DFT results

At the vdW-DF2 level, the (1 0 0) PbCdSnTe3 surface (Imm2) (film thickness 6.6 Å) (remark: doubtful: it includes the strain energy of another functional's geometry) shows a surface energy of 0.4 J m⁻². According to PBEsol+SOC, a slab cut parallel to the (110) plane of Co2Pt (≈7-Å-thick layer, film plane {100} in the underlying cubic frame, outermost Co exchanged for Ni) has a net spin moment of 0.9 μ_B/atom. At the PBEsol level, Na2LiNb3Rh3In3 (Imm2) shows a K_0 of 138 GPa. At the HSE06 level, a neutral Si vacancy (V(Si)) in Lu2Si2O7 (lutetium pyrosilicate) (P21/c) (44-atom supercell) shows an average displacement of first-nearest-neighbor atoms away from the defect site of 0.161 Å and a largest host-atom relaxation distance of 0.681 Å. According to PBEsol, a neutral Pt vacancy (V(Pt)) (next to 2 Al and 10 Pt) in Pt7Al (Fm-3m) (32-atom supercell) has a density of states within about 0.4 eV of the Fermi energy of 0.971 states/eV per atom. At the HISS level, the (100) surface of La2TaN3O (Immm) (7.9 Å film) shows a calculated band-gap energy of 2.4 eV. At the PBEsol+DMFT level, Al-site Si (Si(Al)) in BaAl2Ti2O8 (P-3) (sublattice concentration 1/4) shows a maximum long-time d-shell magnetic moment in the paramagnetic phase of 0.965 Bohr magnetons and a max. d-shell μ_inst of 1.370 Bohr magnetons. At the PET-OMAD-S (machine-learned potential) level, Zr4GeC2S (P-6m2) shows a lowest zone-centre optic mode frequency (negative when imaginary) of 89.73 cm-1. According to MACE-MPA-0 (machine-learned potential), the (0 0 1) Pd4Ag surface (Immm) (film thickness 13.8 Å) has a surface energy of 1.5 J m⁻². According to r²SCAN+D3(BJ)-ATM, a neutral C vacancy (V(C)) in Zr4ZnC2Bi (P-6m2) (32-atom supercell, elemental reference states) (remark: doubtful: it includes the strain energy of another functional's geometry) has a defect formation energy of 3.0 eV. At the r2SCAN level, neutral Co on the Sn site (Co(Sn)) in CoPt6Sn (P4/mmm) (32-atom supercell, elemental reference states) shows a defect formation energy of 1.2 eV. At the r2SCAN level, Si substituting for C (site 5 of 5) in TaNb9C5 (P3m1) (20% Si) shows a density of states within about 0.4 eV of the Fermi energy of 0.479 states/eV per atom. At the HSE06 level, Ca2Ru2O7 (I41/amd) shows a density of states within about 0.4 eV of the Fermi energy of 0.447 states/eV per atom. At the PET-OMat-S (machine-learned potential) level, a neutral Ni vacancy (V(Ni)) (site 4 of 4) in Fe2Ni9Zn (P4/mmm) (48-atom supercell, elemental reference states) shows a defect formation energy of 1.6 eV. According to r2SCAN, Mg2Cd2Se3Te (C2) has a lattice constant a of 13.73 Å, a lattice parameter b of 6.156 Å and a c-axis lattice parameter of 6.154 Å. At the rVV10 level, H3OBr (R3m) shows a volume of 13 Å^3/atom. At the r²SCAN+D3(BJ)-ATM level, AlB2-type VB2 (P6/mmm) shows a density of states within about 0.2 eV of the Fermi energy of 0.379 states/eV per atom and an average band velocity magnitude at E_F of 5.148 10⁵ m/s. At the r2SCAN level, Re substituting for Sn in Sr2SnO4 (Cmce) (1 in 4) (remark: doubtful: two programs disagree under PBEsol) shows a max. atomic spin moment m_s of 1.673 Bohr magnetons. According to HSE06, alpha-UH2O4 has a calculated maximum gap around the Fermi energy of 3.932 eV and a calculated HOMO-LUMO energy gap ΔE_HL of 3.932 eV. At the PET-OMat-S (machine-learned potential) level, Ca2Cu3NiAs4 (P-4m2) shows a volume of 18 Å^3/atom. According to PBEsol, a neutral O vacancy (5-fold site) in Ba6HfO8 (Fm-3m) (30-atom cell, from the pure elements) has a defect formation energy of 5.8 eV. At the PBEsol level, the (0 0 1) CsO4Br surface (I41/amd) (film thickness 14.8 Å) shows a calculated band-gap energy of 3.4 eV. At the r2SCAN level, MgY2AlN (P4/mmm) shows a density of states within about 0.4 eV of the Fermi energy of 0.179 states/eV per atom. At the TM level, the (001) surface of MgLa3Al (Cmcm) (10.9 Å film) shows a work function of 3.3 eV. At the HSE06 level, a neutral Sr vacancy (V(Sr)) in Sr3Nb4O12 (Im-3) (38-atom supercell) shows a density of states within about 0.4 eV of the Fermi energy of 0.138 states/eV per atom. According to HSE06, As substituting for S in Zn4SSe3 (P-43m) (1 in 4) has a calculated maximum gap around the Fermi energy of 2.288 eV and a calculated HOMO-LUMO energy gap ΔE_HL of 0.000 eV. At the r2SCAN level, the (110) surface of Hf5Zn (P4/mmm) (4.4 Å film) shows a density of states within about 0.2 eV of the Fermi energy of 1.245 states/eV per atom. According to r²SCAN+rVV10, the (110) surface of Ta2Nb2CrN5 (I4mm) (8.6 Å film) (remark: not the ground state) has a work function of 3.1 eV. According to HSE06, the (0 1 0) ordered CdS0.6Se0.4 surface (Imm2) (film thickness 10.5 Å) has a calculated lowest direct band-gap energy E_dir of 2.314 eV. According to B1WC, ordered W0.25Mo0.75Se1.75Te0.25 (Pm) has a calculated maximum gap around the Fermi energy of 1.580 eV and a calculated HOMO-LUMO energy gap ΔE_HL of 1.580 eV. According to HSE06, the (10-10) Zr6CO2 surface (P-31m) (film thickness 9.7 Å) has a density of states within about 0.2 eV of the Fermi energy of 0.565 states/eV per atom. At the optB86b-vdW level, Cu-site W (W(Cu)) in CuBC4N4 (copper(I) tetracyanoborate) (P-43m) (sublattice concentration 1/4) shows a total spin magnetic moment of the cell of 0.999 Bohr magnetons and a max. atomic spin moment m_s of 0.277 Bohr magnetons.